Computed values

r2SCAN+rVV10 predicts that a gain peak (mostly the O-H stretch of weakly hydrogen-bonded OH bonded to Si; the higher in wavenumber of 2 such) in the infrared difference spectrum (after less before, reacting groups only, field normal to the surface, 20 cm-1 line width) of the step Sn-O-H* + HfCl4 → Sn-O-HfCl3* + HCl (earlier: SnCl4 binds at O-H and loses Cl as HCl, then H2O replaces the grafted group's Cl with OH, releasing HCl (three times)) on alpha-cristobalite SiO2 (101) surface carrying 4.9 × 10¹⁴ single silanols/cm² (A_cell = 1.6 nm²) (remark: not checked against measurements; the product may have lower forms) has an infrared intensity per cell of a single line as high as the gain peak of 7.7 km/mol. B3LYP-D4/C-PCM gives the aqueous cleavage of the Zn-S bond of Zn(OH)(H2O)2-SH (a cluster model of ZnS) by water (3 further explicit waters, in pure water, hydrolysis) (remark: this method missed its lab check; the metal has fewer neighbors than in many solids, so may react far more easily than its film; the metal may hold too few waters; ωB97M-V's barriers on metals are below measured ones) a Gibbs free energy rise ΔG (25 °C, between the two barrier-defining points of ωB97M-V) of 68.2 kJ mol⁻¹.